Calculated properties

[r2SCAN] Hg2NiO6Te (R-3), cadmium on the mercury site, 1 in 8 (remark: not the ground state): total spin moment per cell = 8 μB, largest local magnetic moment (spin contribution) = 1.705 μB
[LDA] AuPdScZn (F-43m), (1 1 0) slab, 13.5 Å film: DOS within ~0.2 eV of EF = 0.541 states/eV per atom
[PBEsol] AuIn2 (Fm-3m), Ir substituting for In, 1 in 16 (remark: doubtful): substitution energy = 2.11 eV
[HISS] Br4CaRb2 (C2/m), (0 1 0) slab, 10.8 Å film: ionization potential (IP) = 7.21 eV
[PET-OMAD-S (machine-learned potential)] Mo8Ta3 (C2/m), hafnium on the tantalum site (site 2 of 2), 1 in 9: substitution energy = 0.16 eV
[HSE06] GeBi2Te4 (R-3m), Be substituting for Ge, 1 in 4 (remark: doubtful: it includes the strain energy of another functional's geometry): substitution energy = 0.03 eV
[r2SCAN] Cr6Ge6Zr (P6/mmm), (10-11) slab, 11.5 Å film: specific surface energy = 1.80 J/m²
[r2SCAN] hexagonal LiO (P6_3/mmc), iron on the lithium site (site 1 of 2), 1 in 36: total spin moment per cell = 3 μB, largest local magnetic moment (spin contribution) = 3.384 μB
[r2SCAN+rVV10] h-BN (P6_3/mmc), zinc on the boron site, 1 in 24: length of lattice vector a = 2.514 Å, c-axis length = 6.696 Å, doped-site bond distance d_avg, averaged over the 3 nearest neighbours = 1.868 Å, per-atom volume change ΔV/V0 = 3.689 %
[HSE06] MoO7SeZn2 (P2_1), phosphorus on the oxygen site (site 6 of 7), 1 in 28: substitution energy = 5.20 eV
[r2SCAN] BaNiO3 (P6_3mc), chromium on the nickel site, 1 in 6: total spin moment per cell = 2 μB, largest local magnetic moment (spin contribution) = 1.748 μB
[r2SCAN] AlAsIn5N5 (P1), cadmium on the indium site (site 3 of 5), 1 in 10: length of lattice vector a = 3.462 Å, unit-cell edge length b = 6.333 Å, c-axis length = 9.568 Å, doped-site bond distance d_avg, averaged over the 4 nearest neighbours = 2.317 Å, per-atom volume change ΔV/V0 = -0.322 %
[MS-B86bl] Pd3Te, (110) film, about 14 Å thick, with Zr for the outermost Pd (remark: doubtful: the cells may differ in a second way, such as a distortion that only some of them made, so their differences needn't come from the stated change): DOS within ~0.2 eV of EF = 0.498 states/eV per atom
[HSE06] MgSe2Te2Zn3 (P3m1), iron on the zinc site (next to 1 Se and 3 Te), 1 in 12: calculated electronic gap between occupied and empty levels = 1.599 eV, total spin moment per cell = 4 μB, largest local magnetic moment (spin contribution) = 3.517 μB
[r2SCAN+D3(BJ)-ATM] Al3O6Y (C2/c), (1 0 0) slab, 9.6 Å film: specific surface energy = 2.29 J/m²
[vdW-DF2] Fe5Al4Si (P4/mmm): calculated band-gap energy = 0.00 eV
[GAM] Cd2HgSSe2 (P3m1), Te substituting for Se (next to 1 Cd and 3 Hg), 1 in 8: substitution energy = 0.26 eV
[r2SCAN+SOC] V3Mo5N8 (P-3m1), neutral Mo vacancy (site 2 of 3), 32-atom cell, from the pure elements: formation energy E_f = 1.04 eV
[HSE06+D3] HgHI (P1), sheet, 1 layer: calculated band-gap energy = 2.45 eV
[r2SCAN] CV3 (Cmcm): ΔHf = -0.43 eV per atom
[vdW-DF2] Pd2Te3 (R-3m), neutral tellurium-on-palladium antisite, 35-atom cell, Te-rich (remark: doubtful: it includes the strain energy of another functional's geometry): formation energy E_f = 2.21 eV
[MACE-MPA-0 (machine-learned potential)] AlCa2Ga3Ni4 (C222): ΔHf = -0.40 eV per atom
[M08-SO] Cd5SeTe7Zn3 (Pmm2): onset of the high-absorption region (α ≥ 10/μm) = 3.698 eV, optical reflectivity at a wavelength of 589 nm = 19.16 %, refractive index at a wavelength of 589 nm = 2.557
[r2SCAN] AlIn5 (Cmmm), (1 0 0) slab, 10.1 Å film: nearest-neighbor distance averaged over all atoms = 3.083 Å, distance between the top and bottom atomic planes of the slab = 7.645 Å, minimum atomic pair distance r_min = 3.015 Å